Computed values

formula & case & theory & remark & result \\
\hline
OH-terminated amorphous SiO$_2$ (4.1 OH nm⁻²) & reaction O-[C3H9Si]* + Si(NCO)4 → O-Si(NCO)3* + [C3H9Si]NCO at a full inhibitor layer of (dimethylamino)trimethylsilane (bound by SiMe3(NMe2) + H* → SiC3H9* + C2H7N; 2.8 per nm²), less one molecule per cell,, 1.45 nm² supercell & r2SCAN+rVV10 & one patch of a glass that a learned potential made; the slab has a lower form & q$_B$(reacting O, TS) from Bader charge analysis -1.65 e; q$_B$(reacting N, TS) from Bader charge analysis -1.75 e \\
TiN(111) with θ(O) = 1 at the next N sites and θ(H) = 1/3 on top of the O & tetraisopropoxohafnium adsorbed, 1.62 nm² supercell & r2SCAN+rVV10 & - & d(Hf_ads–O_surf), shortest 2.18 angstrom; d(O_ads–H_surf), shortest 1.39 angstrom; percentage elongation of the most stretched Hf-O bond of the adsorbate 5 %; q$_{Bader}$ of the adsorbed molecule 0.14 e \\
clean c-TaN(100), distorted & reaction Ru(dmbd)(CO)3 → Ru(dmbd)(CO)2* + CO* (Ru(dmbd)(CO)3 = tricarbonyl(2,3-dimethylbutadiene)ruthenium), 1.54 nm² supercell & optB88-vdW//r2SCAN+rVV10 & r2SCAN+rVV10 missed its lab check on barriers; a lower path may exist; a structure isn't fully relaxed; an unconfirmed saddle; includes a rearrangement of the surface; its electronic state is in doubt; the adsorbed molecule has a nearly broken bond; the ideal slab's distortion is peculiar to this cell & activation energy from the adsorbed state 0.86 eV \\
clean copper (111) surface & reaction Ru(EtCp)2 → C14H17Ru* + H* (by C-H scission; Ru(EtCp)2 = bis(ethylcyclopentadienyl)ruthenium) at a full inhibitor layer of p-toluidine (bound by toluidine → C7H8N* + ½ H2; 4.0 per nm²), less one molecule per cell,, 1.48 nm² supercell & r2SCAN+rVV10 & not checked against measurements; the inhibitors move aside, over an unknown barrier & energy change of reaction from isolated reactants to adsorbed products -0.38 eV \\
hydroxylated monoclinic ZrO2(-111), with 4.5 bridging OH per nm², carrying the product of O-H* + Ru(PhEt)(Et-chd) → O-Ru(PhEt)(Et-chd·H)* & reaction Ru(PhEt)(Et-chd·H)* + H2 → RuH(PhEt)(Et-chd·H)* + H* (with that H on an atom that held the fragment), 1.33 nm² supercell & HSE06-D3(BJ)//r2SCAN+rVV10 & not checked against measurements; a higher saddle may lie on the way; a lower path may exist; an unconfirmed saddle; the reference surface relaxed to a lower form; the surface rearranged as it relaxed & TS energy relative to separated reactants 0.76 eV \\
clean platinum (111) surface & reaction MoCl5 → MoCl4* + Cl* at a full inhibitor layer of butylphosphonic acid (bound by BuPO3H2 → PC4H10O3* + ½ H2; 4.8 per nm²), 1.67 nm² periodic slab, gas held at 10 Pa & transition-state theory on rev-vdW-DF2//r2SCAN+rVV10 & not checked against measurements; from a constrained structure, not a true saddle; the inhibitors move aside, over an unknown barrier; the top may be a constrained point on the way into the layer; with estimated vibrations & common logarithm of the forward reaction rate coefficient (per second, from the adsorbed state) at 400 °C -7.8 \\
bare tetragonal W2N(001), of the β-Mo2N type & bis(ethylcyclopentadienyl)ruthenium adsorbed, 1.46 nm² cell & transition-state theory on r2SCAN+rVV10 & not checked against measurements; crowded by its periodic images; the adsorbed molecule has a nearly broken bond; the slab has a lower form & k$_B$ T² d ln k$_{des}$/dT for molecular desorption at 250 °C 4.60 eV; log10 of the pre-exponential factor for molecular desorption in s⁻¹ at 250 °C 19.7; log10[k$_{des}$,mol (s⁻¹)] at 150 °C -35.0; log10[k$_{des}$,mol (s⁻¹)] at 250 °C -24.5; log10[k$_{des}$,mol (s⁻¹)] at 350 °C -17.4; log10[k$_{des}$,mol (s⁻¹)] at 450 °C -12.4 \\
clean tungsten-terminated WC(0001) & tetrakis(dimethylamido)hafnium adsorbed on a full inhibitor layer of aniline (bound by aniline → C6H6N* + ½ H2; 3.4 per nm²), less one molecule per cell,, 0.88 nm² supercell & r2SCAN+rVV10 & crowded by its periodic images; the layer has a lower form & d(H_ads–W_surf), shortest 2.23 angstrom; Hf height of the precursor above the pristine layer's top heavy atom 2.0 angstrom; q$_{Bader}$ of the adsorbed molecule -0.01 e \\